Compound; Space group; System; Method; Density of states within about 0.4 eV of the Fermi level [states/eV per atom]
In4NP2As; Pmm2, orthorhombic; neutral point defect Vac_In (next to 2 As and 2 P), supercell size: 32 atoms; r2SCAN; 0.247